DFT results

Crystal  Space group  Case  Functional  Result
Ca5BC4Cl3  Cmcm  -  HSE06  computed direct gap E_g^dir 1.76 eV
Fe3Co4Si  I4/mmm  neutral Fe vacancy, Fe-rich  r²SCAN  E_form 1.74 eV
NiMnP  P-62m  (11-21)-oriented surface  RPBE  N adsorption energy (RPBE) 0.10 eV
TaAuO3  C2/m  -  HSE06  computed direct gap E_g^dir 2.57 eV; computed band gap with SOC 2.42 eV